Simulation summary

According to DFT (r2SCAN), orthorhombic Al2CuCoRu2 (100) (Cmmm) (8.2 Å thick layer) has a calculated energy gap of 0.0 eV. At the r²SCAN+D3(BJ) level, tetragonal AlGa3P4 (I-42m) shows a calculated energy gap of 1.9 eV. At the DFT (PBE) level, a neutral manganese vacancy defect (v_{Mn}) in rhombohedral MnSe (R-3m) (28-site supercell, μ_Se at the Se-rich limit) shows a formation enthalpy of -0.3 eV. According to HSE06@PBE, the (10-10) surface of AlInO3 (P63/mmc) (5.7 Å film) has an E_vac − E_CBM of 4.1 eV. According to DFT (PBEsol), triclinic VTi3O8 (P1) has an a of 3.714 angstrom, a cell length b of 6.324 angstrom and a c-axis lattice parameter of 6.503 angstrom. At the PET-OMAD-S (machine-learned potential) level, the (010) surface of LaYO3 (P21/m) (5.7 Å film) shows an E_surf of 1.2 J m-2. According to LDA (VWN), tetragonal HfH2 (100) (8.7 Å thick layer) has a N(E) within ~0.2 eV of EF of 0.380 states/eV per atom. According to HSE06@PBE, tetragonal ZnO (110) (P4_2/mnm) (17.6 Å thick layer) has an ionisation energy of 7.4 eV. As measured, ZnO (P63mc) has an ionisation energy of 7.47 eV (valence band maximum relative to vacuum).